Computed values

PBEsol predicts that one Zn adatom on Si(111):H (one H on each surface Si) (unreacted with the surface) (remark: the same calculation in r2SCAN+rVV10 missed its lab check) has an E_bind vs. free atom (> 0 if bound) of 0.07 eV.

harmonic transition-state theory on rev-vdW-DF2 predicts that the dissociation of adsorbed NHNH into adsorbed NHN and H on Ir(211) (remark: this method missed its lab check on barriers) has a log10 of the forward rate coefficient in s⁻¹ at 200 °C of 2.5, a log10 of the forward rate coefficient in s⁻¹ at 300 °C of 4.4, a log10 of the forward rate coefficient in s⁻¹ at 400 °C of 5.7, a log10 of the backward rate constant in site⁻¹ s⁻¹ at 300 °C and unit coverages of 2.0 and a log10 of the probability of reaction per surface impingement from the gas at 300 °C of 0.0.

r²SCAN predicts that a Ga atom (bonded to 4 O; 3.63 Å from the defect) at interstitial H (charge -1; as H on metal; nearest metals Zn at 1.7 Å, Ga at 1.7 Å, Ga at 3.1 Å, In at 3.4 Å and In at 3.4 Å) in amorphous-phase InGaZnO4 (remark: such values missed their lab check; a learned potential made the glass; usually not the lowest form at this charge; includes a lasting rearrangement of the glass) has a nuclear quadrupole coupling constant C_Q of ⁷¹Ga of 22.9 MHz and an electric field gradient asymmetry parameter of 0.47.

ωB97M-V//ωB97X-D3(BJ) predicts that the removal of CO from gaseous Co(CO)(NO)(N2) to leave Co(NO)(N2) (remark: not checked against measurements; spin-contaminated) has a bond dissociation energy (BDE) at 0 K of 1.28 eV.

r²SCAN gives a Ga atom (bonded to 4 O; 3.96 Å from the defect) at an O vacancy holding one H (charge +1; as H on metal; the missing O was bonded to 3 Ga; nearest metals Ga at 1.8 Å, Ga at 1.8 Å, Ga at 2.2 Å, Ga at 3.5 Å and Ga at 3.9 Å) in amorphous In-Ga oxide (In:Ga = 1:5) (remark: not checked against measurements; a learned potential made the glass; without the cell's charged background, about 0.2 eV higher per unit of positive charge; with the core hole its sign may differ) an initial-state ΔBE(Ga 1s) vs. the Ga mean in the defect-free film of -0.03 eV and an initial-state Ga 1s core-level shift (CLS) from the same atom's binding energy in the pristine structure of 0.08 eV.

HSE06 on r2SCAN geometries gives monoclinic Ga2O3 (β phase, C2/m) with a substitutional Si density of 9.5×10²⁰/cm³ (2.5% of the Ga lattice sites) (periodic array of neutral dopants, site beside 4 O, at the undoped r2SCAN lattice, no spin-orbit coupling) (remark: not checked against measurements) a number of delocalised electrons contributed per dopant of 1 and a calculated host bandgap before doping of 4.151 eV.

HSE06 on r2SCAN+rVV10 geometries predicts that AlN:Sc (33.3 cat%), layered hexagonal structure with the layers fixed flat (clamped to the wurtzite phase's (0001) plane at +2% biaxial strain, one quasi-random Al32Sc16N48 cell) (remark: this method missed its lab check) has a calculated band gap (counting any defect levels) of 2.54 eV.

r²SCAN predicts that V_N in GaN (gallium nitride) (net spin 0 μB at charge +3 and 1 μB at charge +2) (remark: one charge is never the lowest (negative U); one charge would lose its carrier to a band; such energies were too low in their lab check) has a vertical emission energy for radiative capture of an electron by the defect in charge state +3 of 1.59 eV and a vertical absorption energy for exciting a valence band electron to the defect at charge +3 of 0.77 eV.